With GGA-PBEsol, we obtain for the calcium barium oxide Ca3BaO (Pm-3m) a density of states within about 0.2 eV of the Fermi level of 0.670 states/eV per atom, an elastic constant C11 of 24.44 GPa, an elastic constant C12 of 27.54 GPa and an elastic constant C44 of 22.46 GPa.
With PET-OMat-S (machine-learned potential), we obtain for the lanthanum yttrium gallium oxide LaYGa2O6 (P4/mmm) (remark: without LO-TO splitting) a top optical phonon of 757 cm-1.
Calculations on ordered MoTaS3.5Se0.5 (P3m1) with PBE+D3(BJ) yield an energy of formation of -1.03 eV/atom.
Calculations on delafossite copper(I) gallium oxide (R-3m) with r²SCAN yield a density of 6.302 g/cm³, a mean distance to the nearest neighbour of 1.884 Å, a lattice constant a of 2.966 Å, a lattice constant c of 17.15 Å and a mean distance from the Ga site to its 6 nearest neighbours of 1.987 Å. Measurements on it find a density of 6.034 g/cm³ (X-ray) and a = 2.98, c = 17.1 Å (delafossite).
Calculations on the tungsten titanium molybdenum telluride WTiMo2Te8 (Pmm2) (under uniaxial strain of -1.5% in the [100] direction) with rev-vdW-DF2 yield a longest distance from Ti to its first shell of neighbours of 2.794 Å and a mean transverse strain of 0.532 %.
With GGA-PBE, we obtain for fluorite TiO2 (Fm-3m) an elastic constant C44 of 28.65 GPa and a Poisson's ratio (Hill average) of 0.350. Experimentally, TiO2 (rutile, P42/mnm) has a Poisson's ratio of 0.277 (single crystal, 298 K, Hill average from single-crystal constants, ultrasonic pulse).
Calculations on a 2D sheet of Bi2Te2Se with PBE+rVV10L yield a calculated smallest direct gap of 1.198 eV.
With SevenNet-l3i5 (machine-learned potential), we obtain for the chromium cobalt silicide CrCo2Si (Fm-3m) an energy of formation of -0.35 eV/atom.